First-principles data

Compound & System & Method & Remark & Result \\
\hline
TMS-functionalized amorphous SiO$_2$ with 2.1 O-TMS groups/nm² and 2.1 OH groups/nm² & etch step (*O)3Si(OH) + HCl(g) → (*O)3SiCl + H2O(g) (HCl replacing OH), surface Si with pre-reaction bonds to O of 1.60, 1.61, 1.62 and 1.65 Å, of which the 1.62 Å one breaks, lateral cell area 1.45 nm² & transition-state theory on RPBE//r2SCAN+rVV10 & r2SCAN+rVV10 missed its lab check on barriers; one patch of a glass that a learned potential made; one site of one small amorphous model & log₁₀[r(1 Torr, 25 °C)/s⁻¹] for reaction from the gas phase (r per free site) -29.2; log₁₀[r(1 Torr, 250 °C)/s⁻¹] for reaction from the gas phase (r per free site) -15.7; log₁₀[r(1 Torr, 600 °C)/s⁻¹] for reaction from the gas phase (r per free site) -8.5 \\
Si(100) 2×1 with both atoms of every dimer bearing one Cl & etch step (*Si)2SiCl2 + Br(g) → (*Si)SiBrCl2 + *Si• (Br• breaking the Si-Si back bond; once the site has reacted with 1 Cl2), cell area 1.18 nm² & transition-state theory on RPBE//r2SCAN+rVV10 & r2SCAN+rVV10 missed its lab check on barriers; includes the strain of a crowded layer; semilocal DFT tends to lower or remove radicals' barriers; the path was followed in a higher electronic state; without the halogen atom's spin-orbit coupling & log10 of the rate of passing over the activation barrier in s⁻¹ per available site, gas reactant at 1 Torr, 25 °C -4.1; log10 of the rate of passing over the activation barrier in s⁻¹ per available site, gas reactant at 1 Torr, 250 °C -0.7; log10 of the rate of passing over the activation barrier in s⁻¹ per available site, gas reactant at 1 Torr, 600 °C 1.1 \\
(0001) surface of β-Si$_3$N$_4$ terminated by Cl (6.0 nm⁻²) and NH (6.0 nm⁻²) & etch step (*N)2(*NH)SiCl + HF(g) → (*N)(*NH)SiClF + *NH (HF breaking the Si-N back bond (to *N)), in-plane cell area of 1.50 nm² & transition-state theory on RPBE//r2SCAN+rVV10 & r2SCAN+rVV10 missed its lab check on barriers; a higher saddle may lie on the way & log₁₀[r(1 Torr, 25 °C)/s⁻¹] for reaction from the gas phase (r per free site) -33.3; log₁₀[r(1 Torr, 250 °C)/s⁻¹] for reaction from the gas phase (r per free site) -18.0; log₁₀[r(1 Torr, 600 °C)/s⁻¹] for reaction from the gas phase (r per free site) -9.9 \\
H-terminated Ge(111) (one H per surface Ge atom) & etch step (*Ge)Ge(OH)3 + HF(g) → *GeH + GeF(OH)3(g) (HF breaking the last Ge-Ge back bond; once the site has reacted with 2 H2O), in-plane cell area of 1.25 nm² & transition-state theory on HSE06-D3(BJ)//r2SCAN+rVV10 & r2SCAN+rVV10 missed its lab check on barriers & log₁₀[r(1 Torr, 25 °C)/s⁻¹] for reaction from the gas phase (r per free site) -23.5; log₁₀[r(1 Torr, 250 °C)/s⁻¹] for reaction from the gas phase (r per free site) -12.4; log₁₀[r(1 Torr, 600 °C)/s⁻¹] for reaction from the gas phase (r per free site) -6.4; log10 of the rate constant in s⁻¹ for reaction from the adsorbed state at 25 °C -21.1; log10 of the rate constant in s⁻¹ for reaction from the adsorbed state at 250 °C -6.7; log10 of the rate constant in s⁻¹ for reaction from the adsorbed state at 600 °C 1.0 \\